Computed values

substrate-free Hf₀.₅Zr₀.₅O₂ film 5 cation layers thick, cut parallel to the (101) plane of the tetragonal P42/nmc crystal, 3.6 x 3.6 x 5.2 Å reference cell for hkl, interleaved Hf and Zr planes, top and bottom surfaces each with 3 H₂O adsorbed per 45 Å² cell | LDA on r2SCAN+rVV10 geometries (remark: not checked against measurements; it may have no barrier to the lower form; only metastable) | energy measured from the monoclinic (P21/c) bulk and a reservoir of free H₂O at 0 K: 28.8 meV per cation
O-site Cl dopant in a-In₂O₃, mean over sites, Fermi level at the conduction band minimum, against ½Cl₂ and ½O₂ | DD-PBE0 (remark: a learned potential made the glass; not checked against measurements; some sites trap no further electrons) | defect formation energy, q = +1: 1.56 eV
monoclinic gallium oxide, substitutional germanium on the gallium site paired with a missing gallium atom, charge -1, spin 1/2, on the Ga site with 4 O at a mean 1.84 Å and the Ga site with 4 O at a mean 1.84 Å, about Cs symmetry, nucleus: Ga with 4 O at 1.83 to 1.87 Å, 4.14 Å from the atom with the most spin, mean of 2 alike | DD-PBE0 on HSE06 geometries (remark: this charge is never the stable one) | site spin magnetisation (Voronoi-cell integration): 0.000 electrons
substrate-free ZrO₂ film 6 cation layers thick, cut parallel to the (110) plane of the tetragonal P42/nmc crystal, Miller indices referred to a 3.6 × 3.6 × 5.2 Å cell, 2 H₂O adsorbed per 26 Å² surface cell on each side | one-shot HSE06 on r2SCAN+rVV10 orbitals and geometries (remark: not checked against measurements; sensitive to the arrangement of H; the k-mesh can miss a band edge) | average ionization potential of the two surfaces: 6.75 eV | χ (mean of both faces): 0.84 eV | calculated energy gap (counting any surface states): 5.9 eV
B3 aluminum arsenide, substitutional indium on the aluminum site, uncharged defects, concentration 1×10^20 cm^-3 | r2SCAN + T-matrix and Boltzmann transport (remark: this method missed its lab check) | phonon heat conductivity at a temperature of 200 K: 54.1 W m⁻¹ K⁻¹ | phonon heat conductivity at a temperature of 400 K: 31.5 W m⁻¹ K⁻¹ | phonon heat conductivity at a temperature of 600 K: 22.4 W m⁻¹ K⁻¹
TiN(111)/orthorhombic Hf₀.₅Zr₀.₅O₂/TiN(111) stack with 5.6 additional O atoms per nm², N atom (bonded to 5 Ti at 2.00 to 2.15 Å; 2.1 Å from the defect's centre; 1.1 Å into the electrode from the electrode's outer plane that the polarization points towards) (the higher in binding energy of 2 such) at a Ti vacancy (in the electrode's outer plane that the polarization points towards) in a stack | r2SCAN (remark: one small model of the interface; the oxide has a head-to-head domain wall) | topological (Bader) charge of N in the ground state: -1.72 e
non-crystalline InGaZnO₄, O atom (neighbours Ga at 1.86 Å (which has 4 O), Zn at 1.98 Å (4 O), Zn at 2.24 Å (4 O), In at 2.25 Å (5 O); 2.43 Å from the defect) at an O vacancy (charge +2; the missing O was bonded to 2 In, 1 Ga and 1 Zn; nearest metals Ga at 2.1 Å, In at 2.4 Å, Zn at 2.6 Å, In at 2.8 Å and Zn at 3.2 Å) | LAK ΔSCF on r2SCAN geometries (remark: not checked against measurements; a learned potential made the glass; includes a lasting rearrangement of the glass; without the cell's charged background, about 0.2 eV higher per unit of positive charge) | O 1s core-level binding energy shift relative to the O average in the defect-free film: 0.66 eV
amorphous Al2O3 with 7.2 F per nm², top Al atom (originally bonded to 2 O and 2 F) carrying 2 HCOO (the surface has 2 F fewer), 1.11 nm² cell | r2SCAN+rVV10 (remark: a state may be metastable; one patch of a glass that a learned potential made; the surface is metastable, as it has a lower form) | q_Bader(Al): 2.60 e | Q_Bader(ligands, total): -1.74 e | outward relaxation of the Al atom: 0.39 Å | minimum bond length of the Al atom to the surface: 1.74 Å | number of remaining Al–surface bonds: 2
Co(0001) with Pb on 1/4 of the lattice sites of the first layer | r2SCAN+rVV10 (remark: the added element's arrangement is assumed) | work function: 4.1 eV
silicon-I, substitutional aluminum atom paired with an iron interstitial defect, charge +1, spin 2, about Cs symmetry, nucleus: Si with 3 Si at 2.35 to 2.36 Å, 1 Al at 2.46 Å and 1 Fe at 2.80 Å, 2.8 Å from the atom with the most spin | DD-PBE0 on HSE06 geometries | site spin magnetisation (Voronoi-cell integration): 0.032 electrons
Ru(0001) slab with an ordered (2×2) overlayer of O adatoms in threefold hcp positions (¼ monolayer), C atom (in CO; bonded to O, and to Ru of the surface) of reacted Cr(CO)6 (split into C5CrO5 (on Ru) and CO (on Ru)), surface coverage 0.99 nm⁻² | RPBE ΔSCF on r2SCAN+rVV10 geometries (remark: not checked against measurements; other products may be lower) | ΔBE(C 1s) vs. C bonded to O and Cr in Cr(CO)₆(g), bare-surface work function added: -2.74 eV
cubic indium phosphide (F4̄3m), substitutional niobium on the indium site, net charge +2 e | r2SCAN | niobium–phosphorus distance for the 4 closest phosphorus neighbors: 2.41 Å | Nb–P bond-stretching force constant (4 nearest P neighbours): 8.8 eV/Å²